| Formula | Space group | Case | Method | Remark | Result |
|---|---|---|---|---|---|
| Mg2Pt3O8 | C2/m | - | r²SCAN | without LO-TO splitting | highest-frequency Γ mode without LO–TO splitting 694 cm^-1 |
| Ga7AlP8 | F-43m, No. 216 | conduction electrons | PBEsol on HSE06 bands+SOC | - | drift mobility at 300 K 300 cm²/Vs; weighted mobility (T = 300 K) 490 cm²/Vs; diffusivity D (T = 300 K) 7.8 cm²/s; τ_m(300 K) 66 fs; acoustic phonon contribution to resistivity (to the nearest 5%) 20; transport effective mass at 300 K 0.39 m_e |
| CoSeO4·5H2O | P-1 | - | r2SCAN+U+rVV10 and HSE06 | - | static dielectric constant 5.4 |
| Ba2ZnSbO6 | R-3m, No. 166 | - | r²SCAN | - | mean onsite force constant of the barium atoms 75 N/m; mean onsite force constant of the zinc atoms 193 N/m; mean onsite force constant of the antimony atoms 531 N/m; mean onsite force constant of the oxygen atoms 154 N/m |
| Mg2MoO4 | P4122, No. 91 | at 600 K | r2SCAN+U | - | median phonon MFP for thermal transport 40 nm; thermal-conductivity-weighted median phonon group velocity 3.7 km/s; median relaxation time of heat-carrying phonons 9.1 ps |
| CuBe2 | Fd-3m | electrons | r2SCAN+SOC | The undoped crystal's own electrons and holes change the coefficient by 10 μV/K or more up to 10²¹ per cm³ at 300 K, up to 10²¹ at 600 K and up to 10²¹ at 900 K, and the second set's often at heavier doping and lower temperature too. Those values hang on the overlap, and on giving electrons and holes the same relaxation time. r2SCAN can close a real gap | Seebeck coefficient (1e+18 cm⁻³ doping, 900 K) -1 μV K⁻¹; Seebeck coefficient (1e+19 cm⁻³ doping, 900 K) -1 μV K⁻¹; Seebeck coefficient (1e+20 cm⁻³ doping, 900 K) -1 μV K⁻¹; Seebeck coefficient (1e+21 cm⁻³ doping, 900 K) -2 μV K⁻¹ |
| Ag2HgGeO4 | Fmm2, No. 42 | - | r²SCAN | - | average volume per atom 15.2 Å³ per atom |
| Ag3Zr2F14 | P-1, No. 2 | - | r2SCAN and HSE06 | - | electronic part of the relative permittivity (ε_el) 2.74; ε_ion 5.75; refraction index 1.66; n_max − n_min 0.180; optical reflectivity at photon energies below E_g 0.061; clamped-ion polarisability 24.9 Å³ per formula unit |
| cadmium(II) oxide | P63mc, No. 186 | - | r²SCAN | - | root-mean-square displacement of cadmium along the c axis at 298 K 0.135 Å; u_rms of Cd perpendicular to c at 298 K 0.136 Å; root-mean-square displacement of oxygen along the c axis at 298 K 0.132 Å; u_rms of O perpendicular to c at 298 K 0.134 Å |
| aluminium tantalate | I41/a, No. 88 | at 600 K | r²SCAN | - | phonon thermal conductivity 4.7 W/(m K); phonon thermal conductivity of the isotopically pure crystal 4.7 W/(m K); κ_lat (grain size 100 nm) 3.9 W/(m K); phononic thermal diffusivity 1.2 mm²/s; isochoric heat capacity per unit volume 3.86 MJ/(m³ K); heat-capacity-weighted anharmonic phonon linewidth as a percentage of frequency 3.7 |
| chalcopyrite InGaP2 | I-42d, No. 122 | - | r²SCAN | - | rms atomic displacement of indium per Cartesian direction at 0 K 0.040 Å; rms atomic displacement of gallium per Cartesian direction at 0 K 0.043 Å; rms atomic displacement of phosphorus per Cartesian direction at 0 K 0.048 Å |
| bismuth triselenide | C2/m, No. 12 | - | r2SCAN+SOC | The undoped crystal's own electrons and holes change the coefficient by 10 μV/K or more up to 10¹⁹ per cm³ at 600 K and up to 10²⁰ at 900 K, and the second set's often at heavier doping and lower temperature too. Those values, of which some even have their sign reversed, hang on the gap, and on giving electrons and holes the same relaxation time. r2SCAN usually makes a gap too narrow. HSE06 gives these bands a gap of 0.57 eV | equilibrium electron-hole pair density of the undoped crystal at 300 K 9.3e+15 per cm³; equilibrium electron-hole pair density of the undoped crystal at 600 K 1.4e+18 per cm³; equilibrium electron-hole pair density of the undoped crystal at 900 K 9.9e+18 per cm³ |